DFT results

Formula  Space group  Theory  Lattice thermal conductivity along a at 300 K by the Boltzmann equation in r2SCAN [W/(m K)]  Lattice thermal conductivity along b at 300 K by the Boltzmann equation in r2SCAN [W/(m K)]  Lattice thermal conductivity along c at 300 K by the Boltzmann equation in r2SCAN [W/(m K)]  Free path beyond which half of the heat is carried at 300 K by the Boltzmann equation in r2SCAN [nm]  Mean lattice thermal conductivity with one isotope of each element at 300 K by the Boltzmann equation in r2SCAN [W/(m K)]  Share of the heat-carrying phonons' scattering that is by four-phonon collisions at 300 K by the Boltzmann equation in r2SCAN [%]
BaCu2GeS4  P3121  r²SCAN  1.84  1.84  1.71  58.0  1.80  8.4
Sc6MoO12  R-3  r²SCAN  4.43  4.43  6.18  39.1  5.02  10.6
Na2ZnSiO4 (sodium zinc orthosilicate)  Pc  r²SCAN  5.12  4.19  5.82  55.1  5.36  10.0
BaZrSi3O9 (barium zirconium trisilicate)  P-6c2  r²SCAN  2.25  2.25  3.42  19.0  2.68  8.0
SrSiTeO6  P312  r²SCAN  12.84  12.84  6.29  34.9  10.79  5.2
Rb3Ag3P2  R-3m  r2SCAN+rVV10  0.92  0.92  0.84  10.4  0.90  21.8
Sr4Ta2O9  P-3c1  r²SCAN  1.70  1.70  2.05  10.2  1.84  6.5
MgHgSi2P4  I-4  r²SCAN  7.40  7.40  6.90  178.3  7.33  15.3